Computed values

amorphous In-Ga-Zn-O (In:Ga:Zn = 1:3:6), O atom (bonded to 2 In, 1 Ga and 1 Zn; 3.34 Å from the defect) at an O vacancy (charge +2; the missing O was bonded to 1 In, 1 Ga and 1 Zn; nearest metals Ga at 2.3 Å, Zn at 2.4 Å, In at 2.5 Å, Ga at 2.7 Å and Zn at 3.2 Å) by LAK on r²SCAN geometries (remark: such values missed their lab check; a learned potential made the glass) => C_Q(¹⁷O) 4.36 MHz
α-cristobalite SiO₂(101) with 4.9 ≡Si-OH per nm² (one OH per surface Si bearing it), etch step (*O)2(*S)SiF + HF(g) + HF(g) → (*O)(*S)SiF2 + *OH + HF(g) (HF breaking the Si-O back bond, with a second HF as the proton's relay; S in place of one of the site's O neighbours), surface area of 1.63 nm² per cell by r²SCAN+rVV10 => qTS(O) of the reacting atom (Bader) -1.59 e, qTS(Si) of the reacting atom (Bader) 3.24 e
w-Al₀.₇₅Sc₀.₂₅N with 6.25% Hf and 2.08% compensating vacancies on the cation sublattice, (0001) film, in-plane biaxial strain +1%, a single quasi-random Al₃₂Sc₁₂Hf₃N₄₈ configuration by DFT (PBEsol) (remark: not checked against measurements) => longitudinal wave velocity along the c axis at constant electric displacement 7.82 km s⁻¹
ordered Sc₀.₁₂₅Al₀.₈₇₅N [Cm], cobalt replacing scandium, alloy with ordered site occupancies by DD-RSH-CAM => Co–N nearest-neighbour bond length for charge +3 1.96 Å, Δr(Co) from the lattice site, q = +3 0.01 Å, Co–N nearest-neighbour bond length for charge +1 1.88 Å, Δr(Co) from the lattice site, q = +1 0.03 Å, Co–N nearest-neighbour bond length for charge 0 1.92 Å, Δr(Co) from the lattice site, q = 0 0.03 Å
Nb(110) with 3.3 Cl/nm² on the terrace, etch step *NbCl + *Cl → NbCl2(g) (the Nb is an adatom, and takes Cl from the terrace), surface area of 1.23 nm² per cell by r²SCAN+rVV10 (remark: not checked against measurements; the open-shell product is less sure; the saddle may be that of another motion) => overall activation energy with desorption included, taken as the largest climb from any state to a later one 5.36 eV
AlN [P63mc], ordered alloy with Sc on 1 of 2 Al sites, wurtzite structure, neutral AlScN2 cell of symmetry P3m1, Sc fills whole (0001) planes, in tension along [0001], other stresses relaxed by HSE06 on r²SCAN geometries (remark: not checked against measurements; earlier instabilities weren't tested) => theoretical tensile strength (estimated at the strain of the r2SCAN stress peak) 30.8 GPa
the gas-phase dissociative electron attachment e⁻ + SiF3(O2CH) → SiF2(O2CH)⁻ (rearranged) + F by CCSD(T)//ωB97X-D3(BJ) (remark: not checked against measurements) => thermochemical onset at 0 K 4.38 eV
gas-phase reaction CH3CH2SH + Si(OH)(OSiH3)3 → H2O + Si(OSiH3)3(SCH2CH3), second reactant: a molecular model of a lone silanol; surface modeled: silica by PBE0-D3(BJ)//ωB97X-D3(BJ) (remark: not checked against measurements) => enthalpy of the singlet transition state relative to the separated reactants at 298 K 120.2 kJ/mol
NF₃ adsorbate on the clean (110) surface of molybdenum, adsorbed without dissociation, 0.89/nm² by r²SCAN+rVV10 (remark: at best metastable, as a reacted form is lower in r2SCAN+rVV10) => deformation energy of the substrate 0.05 eV, energy cost of distorting the adsorbate from its free geometry to its adsorbed geometry 0.02 eV, interaction energy of the deformed adsorbate and surface -0.57 eV, nonlocal correlation contribution to the adsorption energy (dispersion) -0.24 eV, ΔE_ZPE on adsorption -0.01 eV, ω_max of the adsorbate (harmonic) 764 1/cm
substitutional palladium on an tantalum site in a-Ta₄N₅, unweighted average over sites by RPBE on r²SCAN geometries (remark: not checked against measurements; a learned potential made the glass; sites were chosen for an easy hop of the host's atom) => ΔE‡ for the hop into a neighboring Ta vacancy 0.82 eV
rock-salt AlN doped with 6.25 at.% B (cation basis), zero stress, one Al₄₅B₃N₄₈ special quasirandom structure (SQS) by HSE06 on r²SCAN+rVV10 geometries (remark: not checked against measurements) => VBO vs. wurtzite phase, anion-site alignment 0.84 eV, ΔCBM vs. wurtzite, anion alignment -0.10 eV
bixbyite indium sesquioxide, sodium replacing indium, 24d Wyckoff site with 6 oxygen neighbors, average site–O distance 2.19 Å by DD-RSH-CAM (remark: the host's gap may be too wide) => (1+/0) donor level above the valence band 2.25 eV, (1+/0) donor level below the conduction band 1.43 eV, (0/2−) transition level above the valence band 2.39 eV, (0/2−) transition level below the conduction band 1.29 eV
theta-aluminium oxide, missing oxygen atom, most stable configuration of each charge state by r2SCAN meta-GGA (remark: not checked against measurements) => relaxation volume (charge state +2, electron reservoir at the VBM) 1.9 Å³, Ω_rel for q = +2 with EF at the conduction-band minimum 16.3 Å³, strain derivative of the defect formation energy, dE_f/dε, for biaxial tension in the (001) plane, q = +2, EF at the VBM 67 meV/%, ∂E_form/∂ε for [100] uniaxial loading with free lateral relaxation, tensile strain positive, charge +2, Fermi energy at the VBM 46 meV/%
Ga replacing Zn at the 180° (10-10) DW in wurtzite-phase ZnO, IDB* zigzag wall, q = +1, 101 Å² of wall per defect by PBEsol on r²SCAN+rVV10 geometries (remark: not checked against measurements; uncorrected for its images' field, which can attract the wall) => defect–domain-wall binding energy (positive = attractive) 0.086 eV, absolute difference in defect energy between the two domains 0.001 eV
4H-carborundum, chromium replacing silicon, 4H polytype, charge -1, spin 3/2, on the quasi-cubic site of Si, about Cs symmetry, nucleus: C with 3 Si at 1.85 to 1.86 Å and 1 Cr at 2.02 Å, 2.02 Å from the atom with the most spin by PBEsol on HSE06 geometries => isotropic ¹³C hyperfine coupling constant -13.6 MHz, dipolar part of the ¹³C hyperfine interaction, (A∥ − A_iso)/2 0.55 MHz, spin density integrated over the atom's Voronoi cell -0.006 electrons
monoclinic (P21/c) HfO2 with Co on 6.25% of the cation sites and compensating vacancies on 3.12% of the O sites, stress-free, one quasi-random Hf30Co2O62 cell by r2SCAN meta-GGA (remark: not checked against measurements) => relative energy (polar Pca2_1 phase = 0) -66.1 meV per formula unit
RuAl (ruthenium monoaluminide) [Pm-3m], [1-10] step on the (110) surface, unreconstructed single-layer step, vicinal (3 3 -1) surface, terrace width 8.9 Å, most stable edge termination in PBEsol at mid-range chemical potentials, lowest-coordinated atom 7-fold Al, excess of 0.5 Al atoms per period relative to bulk plus terraces by DFT (PBEsol) => decrease in step formation energy per step period upon structural relaxation 93 meV, number of missing neighbors within 3.09 Å per step period, in excess of those of the terraces 4, unit cell length along the step edge 4.21 Å, height of the surface step 2.11 Å
pristine W(110), ordered monolayer of the carboxylic acid C7H6O2 (R-COOH → RCOO* + ½ H2, R = phenyl), 2-molecule cell, 4.72 molecules/nm² by BEEF-vdW on rev-vdW-DF2 geometries (remark: not checked against measurements) => reaction energy per molecule relative to the uncoated surface and gas-phase molecules (negative = favorable) -2.11 eV, work function Φ of the uncoated substrate 5.05 eV
non-crystalline Si₃N₄ with 4.3 surface NH₂ and 4.3 surface NH per square nanometer, reaction [C2H3O2]* + Hf(NO3)4 → NO3* + [C2H3O2]Hf(NO3)3 at a full inhibitor layer of acetic acid (bound by AcOH + NH2* → C2H3O2* + NH3; 4.3 per nm²), less one molecule per cell,, A = 1.16 nm² per cell by r²SCAN+rVV10 (remark: not checked against measurements; from a constrained structure, not a true saddle; its edge-sharing tetrahedra may be unusually reactive; one patch of a glass that a learned potential made; the slab has a lower form) => energy of the transition state with respect to the separated reactants 0.72 eV, activation barrier from the adsorbed state 2.20 eV
a-GaZnO (Ga:Zn = 2:1), O atom (bonded to 2 Ga and 1 Zn at 1.82 to 2.00 Å), defect-free quenched configuration #2 by r²SCAN with semicore states (remark: such values missed their lab check; a learned potential made the glass) => C_Q(¹⁷O) 5.37 MHz
Cl on O's site in amorphous Ga-Zn oxide (Ga:Zn = 1:5), at an O site originally bonded to Zn at 1.90 Å, Zn at 1.95 Å, Zn at 1.99 Å, Zn at 2.06 Å, Fermi level at the conduction band minimum, against ½Cl2 and ½O2 by HSE06 hybrid DFT (remark: a learned potential made the glass; not checked against measurements; one site in one model; includes a lasting rearrangement of the glass) => defect formation energy E^f[X^q] for q = -1 2.82 eV
clean (100) surface of TiN, reaction SiPh(OMe)3 → SiPh(OMe)2* + OMe* (SiPh(OMe)3 = trimethoxy(phenyl)silane), A = 1.16 nm² per cell by rev-vdW-DF2//r²SCAN+rVV10 (remark: r2SCAN+rVV10 missed its lab check on barriers; crowded by its periodic images) => activation barrier from the adsorbed state 1.04 eV, energy of the transition state with respect to the separated reactants -0.99 eV
the reaction Rh(CH3C(O)CHC(CH2)O)(acac)* → Rh(acac)* + CH3C(O)CHC(CH2)O* on Rh(111) precovered with 2.5 I per nm², 1.57 nm² cell, acac: acetylacetonate by optB88-vdW//rev-vdW-DF2 (remark: the same calculation in rev-vdW-DF2 missed its lab check on clean surfaces' barriers; DFT didn't follow the whole path) => activation barrier relative to the adsorbed reactant 1.39 eV, activation barrier for the back reaction starting from separately adsorbed products 0.89 eV
CHC on the Ni/Si-terminated NiSi(111) surface at an initial Si adatom coverage of 10.4 nm⁻², in-plane cell area 1.16 nm² by rev-vdW-DF2 => smallest bond length between C of the adsorbate and Si of the surface 1.88 Å, smallest bond length between C of the adsorbate and Ni of the surface 2.18 Å, internal C-C bond length of the adsorbate 1.40 Å, intramolecular C–H bond length of the adsorbed species 1.10 Å